Calculated properties

Within r2SCAN, PbCdEu (space group #186) is found to have a ρλ along the worst axis of 176 ×10⁻¹⁶ Ω m² and a spin polarization P of the electric current of 54 %.